Calculations on an O vacancy with added F near the interface of amorphous HfO2 on amorphous In3GaZn2O8 (5.1 Å into the amorphous HfO2 from interface 1) with r2SCAN (remark: one site in one model; shallow levels aren't counted) yield a charge state stable throughout the band gap of amorphous In₃GaZn₂O₈ of 1 e.
Calculations on O vacancy in the vicinity of the a-In₃GaZn₂O₈/a-Al₂O₃ interface (0.6 Å into the amorphous In3GaZn2O8 from interface 2) with r2SCAN (remark: one site in one model; shallow levels aren't counted; a lower structure may be missing) yield a charge state stable throughout the band gap of amorphous In₃GaZn₂O₈ of 2 e.